Calculated properties

At the r²SCAN+rVV10 level, the Zr_V defect in rhombohedral Sc₂VAlO₆ (space group R3, no. 146) (1-in-4 replacement) shows a substitutional energy of -1.95 eV.

At the GGA-PBEsol level, the Cl_Se defect (next to 3 Pb and 3 Sn) in triclinic Pb₂SnS₂Se (space group P1, no. 1) (1-in-6 replacement) (remark: doubtful) shows a substitutional energy of -0.32 eV.

At the HSE06 level, the Bi_Se defect in monoclinic BaAg₂SiSe₂Te₂ (space group C2, no. 5) (1-in-8 replacement) (remark: doubtful: it includes the strain energy of another functional's geometry) shows a substitutional energy of 2.27 eV.

At the LDA level, the Au_Pt defect in tetragonal K₃PtH₅ (space group P4/mbm, no. 127) (1-in-4 replacement) (remark: doubtful: it includes the strain energy of another functional's geometry) shows a substitutional energy of 2.33 eV.

According to PET-OMat-S (machine-learned potential), the Al_Ga defect in cubic Ca₂AuGa (space group Fm3̄m, no. 225) (1-in-8 replacement) has a substitutional energy of 0.53 eV.

At the r²SCAN level, Cl substituting for Te in Sc6IrTe2 (space group P31m) (1 in 12) shows a substitutional energy of 0.60 eV.

According to PET-OMat-S (machine-learned potential), Cd substituting for Ga in ScCu9Ga2 (space group C2/m) (1 in 6) has a substitutional energy of 0.14 eV.

According to PET-MAD-S 1.6 (machine-learned potential), the As_Te defect (site 1 of 4) in triclinic HfZr₂Se₂Te₄ (space group P1, no. 1) (1-in-16 replacement) (remark: doubtful: it includes the strain energy of another functional's geometry) has a substitutional energy of 0.92 eV.

According to GGA-PBEsol, Ni substituting for Fe in Ba2FeTaO6 (space group Fm-3m) (1 in 4) (remark: not the ground state) has a substitutional energy of 1.61 eV.

According to r²SCAN, the Au_Al defect (site 1 of 3) in hexagonal WAl₅ (space group P6₃22, no. 182) (1-in-30 replacement) has a substitutional energy of 1.09 eV.

According to GGA-PBEsol, the Y_Nb defect (7-fold site) in tetragonal Nb₅Se₄ (space group I4/m, no. 87) (1-in-15 replacement) has a substitutional energy of -0.90 eV.

At the HSE06+D3(BJ) level, the Sb_Te defect (site 2 of 3) in monoclinic Hf₂STe₃ (space group Pm, no. 6) (1-in-12 replacement) shows a substitutional energy of 1.70 eV.

According to GGA-PBEsol, the Pb_Ga defect in tetragonal Ga₄NPAs₂ (space group I4̄2m, no. 121) (1-in-16 replacement) has a substitutional energy of 1.95 eV.

At the PET-OMat-S (machine-learned potential) level, Au substituting for Ru in Ru2B3 (space group P63/mmc) (1 in 16) shows a substitutional energy of 3.73 eV.

At the r²SCAN level, the Bi_Se defect (site 4 of 6) in monoclinic Sn₂Ge₂Se₃Te (space group Pm, no. 6) (1-in-12 replacement) (remark: doubtful: it includes the strain energy of another functional's geometry) shows a substitutional energy of 1.92 eV.

At the GGA-PBEsol level, the Ga_Al defect (site 1 of 3) in orthorhombic MgLa₂Zn₃Al₄ (space group C222, no. 21) (1-in-12 replacement) shows a substitutional energy of -0.11 eV.